First-principles data

Compound	Space group	Case	Theory	Remark	Result
trigonal Hf2ZrSnSe8	P3m1, no. 156	strained +3.6% in shear between [11-20] and [0001]	PET-OMat-S+D3(BJ) (machine-learned potential)	-	strain energy per atom 1.374 meV atom⁻¹; shear component of the stress tensor 0.480 GPa
Sc2AlN3	P-3m1	+2.4% biaxial strain in the (0001) plane	PET-OMat-S (machine-learned potential)	-	strain energy per atom 17.59 meV atom⁻¹; average in-plane stress (tensile positive) 10.82 GPa
CdZn4Se5	R3m	-1.5% biaxial strain in the (0001) plane	r2SCAN+D3(BJ)	-	strain energy per atom 4.068 meV atom⁻¹; average in-plane stress (tensile positive) -1.888 GPa
MgZnO2	Cmmm	+1% biaxial strain in the (001) plane, other dimensions held	r²SCAN	-	strain energy per atom 1.787 meV atom⁻¹; average in-plane stress (tensile positive) 2.452 GPa
AgCuIn2Te4	I-42m	+2% biaxial strain in the (001) plane	LDA	-	strain energy per atom 3.719 meV atom⁻¹; average in-plane stress (tensile positive) 0.960 GPa
rhombohedral Hg2Zn3Se4Te	R3m, no. 160	(0001) biaxial strain, ε = +1%	Stillinger-Weber (force field)	-	strain energy per atom 1.850 meV atom⁻¹; average in-plane stress (tensile positive) 1.131 GPa
Rb2LiBi	Cmcm	+2% biaxial strain in the (001) plane, other dimensions held	GGA-PBEsol	-	strain energy per atom 2.846 meV atom⁻¹; average in-plane stress (tensile positive) 0.540 GPa
Ge3N4	P31c	+2.4% uniaxial strain along [11-20]	GGA-PBEsol	doubtful: two programs disagree under PBEsol	strain energy per atom 5.225 meV atom⁻¹
KGeO6I	P312	+2.4% uniaxial strain along [1-100], other dimensions held	GGA-PBEsol	-	strain energy per atom 4.841 meV atom⁻¹; σ_uniaxial (tensile > 0) 4.312 GPa
tetragonal HfTiN2S	I4mm, no. 107	+1% equibiaxial strain in (001), other strain components zero	MS0	-	strain energy per atom 2.895 meV atom⁻¹; average in-plane stress (tensile positive) 2.976 GPa
KAg3ZrSe4	P-43m	+0.8% uniaxial strain along [110]	GGA-PBEsol	-	strain energy per atom 0.012 meV atom⁻¹; σ_uniaxial (tensile > 0) 0.017 GPa
trigonal Al2NP	P3m1, no. 156	(0001) biaxial strain, ε = -1%	PET-OMAD-S (machine-learned potential)	-	strain energy per atom 1.846 meV atom⁻¹; average in-plane stress (tensile positive) -2.001 GPa
MnP-type nickel monogermanide	-	(001) biaxial strain, ε = -2%	WC	doubtful	strain energy per atom 8.016 meV atom⁻¹
monoclinic Zn2Sn2As3Sb	C2, no. 5	-2.4% equibiaxial strain in (001), other strain components zero	r²SCAN	-	strain energy per atom 13.92 meV atom⁻¹; average in-plane stress (tensile positive) -3.667 GPa
zinc-blende AlAs	F-43m	-2% biaxial strain in the (111) plane	GFN1-xTB (tight binding)	-	strain energy per atom 7.419 meV atom⁻¹; average in-plane stress (tensile positive) -2.810 GPa
rhombohedral ThCdNAs	R-3m, no. 166	-1.5% uniaxial strain parallel to [11-20]	SevenNet-0+D3(BJ) (machine-learned potential)	-	strain energy per atom 1.156 meV atom⁻¹; σ_uniaxial (tensile > 0) -1.216 GPa
trigonal Zn2Cd4SeTe5	P3m1, no. 156	(0001) biaxial strain, ε = -1.5%	GGA-PBEsol	-	strain energy per atom 3.559 meV atom⁻¹; average in-plane stress (tensile positive) -1.246 GPa
hexagonal lanthanum sesquioxide	P-3m1, no. 164	-3% uniaxial strain parallel to [11-20]	r²SCAN	-	strain energy per atom 4.285 meV atom⁻¹; σ_uniaxial (tensile > 0) -2.779 GPa
Ta5Ru	Cmmm	+1.5% uniaxial strain along [100]	PET-OMat-S (machine-learned potential)	-	strain energy per atom 1.750 meV atom⁻¹; σ_uniaxial (tensile > 0) 2.181 GPa
tetragonal Ti2Rh	I4/mmm, no. 139	(100) biaxial strain, ε = +1%	PET-MAD-S 1.6 (machine-learned potential)	-	strain energy per atom 2.246 meV atom⁻¹; average in-plane stress (tensile positive) 2.237 GPa
hexagonal LuCuO2	P63/mmc, no. 194	(10-10) biaxial strain, ε = -1.5%	GGA-PBEsol	-	strain energy per atom 5.917 meV atom⁻¹; average in-plane stress (tensile positive) -4.488 GPa
Sc4In3N7	R3m	-3% uniaxial strain along [0001]	GGA-PBEsol	-	strain energy per atom 11.21 meV atom⁻¹; σ_uniaxial (tensile > 0) -10.06 GPa
Ba2YAg5S6	C2/m	+0.5% biaxial strain in the (010) plane	GGA-PBEsol	-	strain energy per atom 0.386 meV atom⁻¹; average in-plane stress (tensile positive) 0.556 GPa
rhombohedral ordered Cd0.6Hg0.4Se	R3m, no. 160	(10-10) biaxial strain, ε = -0.5%	PET-OMat-S (machine-learned potential)	-	strain energy per atom 0.282 meV atom⁻¹; average in-plane stress (tensile positive) -0.309 GPa